BiAu3I6 in No. 149; G0W0 from r²SCAN (with r²SCAN's spin-orbit coupling added); computed lowest direct G₀W₀ quasiparticle gap including SOC: 2.15 eV; computed difference between the direct and fundamental band gaps (G0W0+SOC): 0.03 eV
K3(BH4)(B12H12) in No. 146; G0W0 from r²SCAN; computed lowest direct G₀W₀ quasiparticle gap including SOC: 8.32 eV; computed difference between the direct and fundamental band gaps (G0W0+SOC): 0.00 eV
K3NaAlH6 in No. 164; G0W0 from r²SCAN; computed lowest direct G₀W₀ quasiparticle gap including SOC: 0.70 eV
TlSrF3 in P4/nmm; G0W0 from r²SCAN (with r²SCAN's spin-orbit coupling added); computed lowest direct G₀W₀ quasiparticle gap including SOC: 6.24 eV; computed difference between the direct and fundamental band gaps (G0W0+SOC): 0.30 eV